Simulation summary

crystal  symmetry  system  method  density of states within about 0.4 eV of the Fermi energy [states/eV per atom]
IrNiGe<sub>2</sub>Si<sub>2</sub>  R-3m  arsenic substituting for germanium (AsGe), 1 out of 8  HISS  0.176
Ca<sub>5</sub>In<sub>2</sub>  C2/c  -  DFT (PBEsol)  0.679
InAlPSb  P3m1  Bi substituting for Sb, 11.1% Bi  MS-B86bl  0.091
Pt<sub>2</sub>CuGa  P4/mmm  neutral gallium vacancy defect (VGa), supercell size: 32 atoms  DFT (PBEsol)  0.377